Calculated properties

Compound; Symmetry; Case; Functional; Remark; Result
RhPt4Al5; P4/mmm; on the lattice of RhNi4Al5; PBEsol+DMFT; -; "largest lasting moment of a d shell in the paramagnet 0.070 μB; largest instantaneous moment of a d shell 1.048 μB; mass enhancement of the quasiparticles 1.025"
TlSbF6; R-3m; +4.5% shear strain between [1-100] and [11-20]; PBEsol; without LO-TO splitting; highest zone-center phonon frequency 608 cm⁻¹
CaGe2Pt2; I4/mmm, No. 139; -; MACE-MPA-0 (machine-learned potential); -; lowest optical phonon at the zone centre (negative if imaginary) -37.83 cm⁻¹
CdInLiSe3; Cm, No. 8; under biaxial strain of +1.2% in the (001) plane; M05-2X; -; calculated smallest direct gap 4.287 eV
cubic perovskite BaMoO3; Pm-3m; +2.4% biaxial strain in the (001) plane; r²SCAN; -; "density of states within about 0.2 eV of the Fermi level 0.409 states/eV per atom; mean in-plane stress, positive in tension 7.626 GPa"
Ag2Cu2LaLuZn6; Imm2, No. 44; (010)-plane biaxial strain: +1.6%, cell clamped out of plane; r²SCAN; -; "density of states within about 0.4 eV of the Fermi level 0.464 states/eV per atom; energy relative to the unstrained cell 5.487 meV/atom; mean in-plane stress, positive in tension 3.017 GPa"
Pb4S5Sn; C2/m, No. 12; -; r²SCAN; -; volume 26 Å³ per atom
TaP; I41md; -; r2SCAN+SOC; -; volume 16 Å³ per atom
hexagonal diamond Si; P63/mmc; -2% biaxial strain in the (11-20) plane; spline MEAM (force field); -; lowest optical phonon at the zone centre (negative if imaginary) 100.1 cm⁻¹
As2NaTa; I-42d, No. 122; -; HSEsol; -; calculated band gap 1.2 eV
AsIr4Sb3Te4; Cm, No. 8; -; HSE06; -; "shear modulus (Hill average) 83.05 GPa; Young's modulus (Hill average) 207.6 GPa; highest zone-centre vibration of the computed cell 243.6 cm⁻¹; energy of mixing from IrAsTe and IrSbTe in the Pmn21 structure 16.32 meV/atom; Poisson's ratio (Hill average) 0.250; longitudinal speed of sound in a polycrystal 4.821 km/s"
Ru2RhAl3; Cmmm; -; r²SCAN; without LO-TO splitting; highest zone-center phonon frequency 348 cm⁻¹
B3N2P; Imm2, No. 44; -; AM05; -; calculated band gap 0.4 eV
TiRu2RhAl2; Cmmm; +1.2% uniaxial strain along [010]; r²SCAN; -; "lattice constant a 4.255 Å; lattice constant b 12.75 Å; lattice constant c 3.033 Å; density 8.211 g/cm³; mean distance to the nearest neighbour 2.604 Å; shortest distance from Ru to its first shell of neighbours 2.600 Å"
CuGe2MnY; I-4m2, No. 119; +0.75% [110] uniaxial strain; HISS; -; "density of states within about 0.2 eV of the Fermi level 0.305 states/eV per atom; spin polarisation near the Fermi level -49.59 %; largest spin moment on one atom 4.220 μB; energy relative to the unstrained cell 0.410 meV/atom; uniaxial stress, positive in tension 0.973 GPa"
Au2S3Si; Cmc21, No. 36; in the unit cell of Ag2SiS3; HISS; -; calculated smallest direct gap 2.613 eV